antimony-doped Zn2SnO4 (P4122) with Sb substituting on 3.12% of Zn sites (7.7×10²⁰ cm⁻³), periodic neutral impurity centers of point group 2, first coordination shell of 4 O, pristine r2SCAN lattice vectors, non-SOC calculation by LAK on r2SCAN geometries (remark: not checked against measurements; the Fermi level is uncertain) → Fermi level above the conduction band edge 0.735 eV
F-43m InSb containing 9.0×10²⁰ cm⁻³ of Se_Sb defects (6.25% of Sb sites), periodically arranged neutral impurities, cell dimensions from r2SCAN+rVV10 for the undoped crystal, no spin-orbit interaction by TASK on r2SCAN geometries (remark: not checked against measurements) → Fermi level above the conduction band edge (undoped host with as many electrons in rigid bands) 1.122 eV, density of states at the Fermi level (undoped host with as many electrons in rigid bands) 4.5e+21 per eV per cm³